First-principles data

ordered MnAl0.75Ga2.25 [P2/m] was studied in PBEsol+DMFT, where its largest lasting moment of a d shell in the paramagnet equals 0.823 μB, its largest instantaneous moment of a d shell equals 2.051 μB and its mass enhancement of the quasiparticles equals 1.885. Within PET-MAD-S 1.6 (machine-learned potential), KRhSe2 [P-3m1] is found to have an elastic constant C44 of 27.68 GPa, a Poisson's ratio (Hill average) of 0.276, a longitudinal speed of sound in a polycrystal of 4.317 km/s, a transverse speed of sound in a polycrystal of 2.402 km/s and an elastic Debye temperature of 279.8 K. Rh substituting for Fe (site 2 of 2) in FeSi2 [Cmce] (1 in 8) was studied in mTASK, where its net spin moment of the cell equals 0.997 μB and its largest spin moment on one atom equals 0.819 μB. Within r2SCAN+D3(BJ), As substituting for S (site 1 of 5) in Sn3Pt2S10 [C2/m] (1 in every 30 substituted) is found to have a lattice constant a of 13.17 Å, a lattice constant b of 3.623 Å, a lattice constant c of 13.67 Å, a mean distance from the doped site to its 3 nearest neighbours of 2.649 Å and a change in volume per atom of -0.608 %. Within HSE06, Co5Te6 [R-3] (remark: doubtful: a missing or small moment may come from starting with too little spin, or none) is found to have a volume of 18.7 Å³ per atom. The (11-20) surface of Cr2GaN [R3m] (8.5 Å film) was studied in HSEsol, where its magnetic moment equals 1.21 μB per atom. Pb substituting for Sn (site 4 of 4) in Ag9Cu3Sn4 [Pm] (1 in 8) was studied in r2SCAN, where its substitution energy equals 0.26 eV. Within r2SCAN, the Sc2InN3(100) surface [P4/nmm] (9.6 Å thin film) is found to have an electron affinity of 3.48 eV.